Computed values

O₅SbTa [I4mm] / SevenNet-l3i5 (machine-learned potential) (remark: without LO-TO splitting) / highest Γ-point phonon frequency 982 cm-1
NiSiTa [F4̄3m] / PET-OMat-S (machine-learned potential) (remark: without LO-TO splitting) / highest Γ-point phonon frequency 303 cm-1
NaCl-type lutetium monotelluride / revTPSS (remark: without LO-TO splitting) / highest Γ-point phonon frequency 153 cm-1
Nb2CrFe [P4/mmm] / SevenNet-0 (machine-learned potential) (remark: without LO-TO splitting) / highest Γ-point phonon frequency 254 cm-1
Pt2NBr [P-4m2] / PET-OMAD-S (machine-learned potential) (remark: without LO-TO splitting) / highest Γ-point phonon frequency 717 cm-1
Ga3AlAs4 [P3m1] / GFN1-xTB (tight binding) (remark: without LO-TO splitting) / highest Γ-point phonon frequency 329 cm-1
ordered Cd₀.₈Hg₀.₂S [P3m1] / Stillinger-Weber (force field) (remark: without LO-TO splitting) / highest Γ-point phonon frequency 382 cm-1
cubic Cl₃CsHg [Pm3̄m] / PBE+D3(BJ) (remark: without LO-TO splitting) / highest Γ-point phonon frequency 218 cm-1
Ge2SSe, sheet, +2% uniaxial strain in its plane, at right angles to a shortest lattice vector, other dimensions held / CHGNet 0.3.0 (machine-learned potential) (remark: doubtful: it relaxed to a cell whose proportions differ from the given one's by over 8%; without LO-TO splitting) / highest Γ-point phonon frequency 233 cm-1
MnFeNi6 [P4/mmm] / MACE-MPA-0 (machine-learned potential) (remark: without LO-TO splitting) / highest Γ-point phonon frequency 265 cm-1
Pt4BC [I4/mmm] / PET-OMat-S (machine-learned potential) (remark: without LO-TO splitting) / highest Γ-point phonon frequency 272 cm-1
O₆Se₂Ti [P2₁/c] / SevenNet-0 (machine-learned potential) (remark: without LO-TO splitting) / highest Γ-point phonon frequency 850 cm-1
GaBP2 [P-4m2] / DFT-LDA (remark: without LO-TO splitting) / highest Γ-point phonon frequency 680 cm-1
AgGa₂Ti [Fm3̄m] / PET-OMat-S (machine-learned potential) (remark: without LO-TO splitting) / highest Γ-point phonon frequency 183 cm-1
AlGa₂GdO₆ [Cm] / SevenNet-l3i5 (machine-learned potential) (remark: without LO-TO splitting) / highest Γ-point phonon frequency 766 cm-1
ordered Cd₀.₅Hg₀.₅S₀.₅Se₀.₅ [R3m], ε_[0001] = -1.5%, uniaxial / r2SCAN meta-GGA (remark: without LO-TO splitting) / highest Γ-point phonon frequency 260 cm-1